With transition-state theory on r2SCAN+rVV10 (no better than guessing on published processes), we obtain for the initial uptake of bis(ethylbenzene)molybdenum after the inhibitor butanal (100 Pa; a full layer wherever it stays) on bare W(110) vs. amorphous Si3N4, NH2 and NH densities 4.3 and 4.3 nm⁻² (precursor pressure of 10 Pa) (remark: this method missed its lab check on sticking probabilities; first steps on ideal surfaces, not a film's selectivity; one patch of a glass that a learned potential made; the slab has a lower form; this approach missed its lab check on selectivity; uptake on Si3N4 is rough; uptake on W(110) may be too high) an orders of magnitude by which uptake on W(110) is faster than on Si3N4 at 150 °C of -1.4, an orders of magnitude by which uptake on W(110) is faster than on Si3N4 at 250 °C of -1.1 and an orders of magnitude by which uptake on W(110) is faster than on Si3N4 at 350 °C of -0.9.